Calculated properties

## Co2 Mg3 (space group P-3m1)
DFT-HSE06 results
density of states within about 0.2 eV of the Fermi energy: 0.344 states/eV per atom
spin polarisation in the vicinity of the Fermi level: -5.67 %
highest spin moment of any atom: 1.792 μ_B

## In6AsSb5 (space group Pmmm)
DFT-PBEsol results
density of states within about 0.4 eV of the Fermi energy: 0.504 states/eV per atom

## Cd1 Pb4 S2 Se3 (space group R-3m)
r2SCAN+SOC results
electron effective mass: 0.11 m_e

## Mg2Cu3Si-type Mn2Co3Ge, ε_biax = -0.5% in the (11-20) plane
r2SCAN+rVV10 results
net spin moment: 2.1 μB per atom

## Hf1 Pt1 Se8 Zr2 (space group C2/m)
rev-vdW-DF2 results
formation energy from the elements: -1.0 eV/atom

## Ag1 Cu3 Pd2 (space group P4/mmm)
MACE-MPA-0 (machine-learned potential) results
formation energy from the elements: -0.1 eV/atom

## Ge1 O12 Si3 Zn4 (space group P-1)
DFT-HSE06 results
longest O–neighbour distance in the first coordination sphere: 2.167 Å

## Al5 Cu6 Ta1 (space group Cmmm), +2.4% biaxial strain in (001), no Poisson relaxation
PET-OMAD-S (machine-learned potential) results
remark: doubtful: it relaxed to a cell whose proportions differ from the given one's by over 8%
E_strain: 11.79 meV atom⁻¹
mean in-plane stress σ∥ (positive = tensile): 5.604 GPa

## Cd2 Hg1 Mg1 S4 (space group P3m1)
DFT-PBEsol results
volume: 24 Å3/atom

## LiAgIn2Se4 (space group I-4), +1% biaxial strain in the (100) plane
GLLB-SC results
calculated smallest valence-to-conduction band gap at the same k-point: 1.885 eV

## C28H20F4N6 (space group P2_1/m), P = 1.5 GPa
r2SCAN+D3(BJ) results
lowest zone-center optical phonon frequency (negative if imaginary): 20.03 cm-1

## carbon dioxide (CO2) (space group R-3m), P = 1.5 GPa
r2SCAN+D3(BJ) results
median photon energy of the optical transitions: 10.10 eV

## La2Mg5Si3 (space group P4mm)
r2SCAN+D4 results
volume: 23 Å3/atom

## Fe8 Mn1 Ni3 (space group Pmmm), P = 10 GPa
WC results
net spin moment: 2.1 μB per atom

## Ag1 Au1 Cl6 (space group P312), ε_biax = +1.5% in the (0001) plane
PET-MAD-S 1.6 (machine-learned potential) results
volume: 24 Å3/atom

## Al2 Au2 Sr1 (space group P4/nmm)
DFT-r2SCAN results
compression modulus: 82 GPa